crystal; space group; system; theory; remark; electron effective mass m* [m₀]
hexagonal indium aluminum oxide InAlO3; P63/mmc; -; GGA-PBEsol; -; 0.27
nickel(II) iodide; -; two-dimensional structure; GGA-PBE; doubtful; 0.96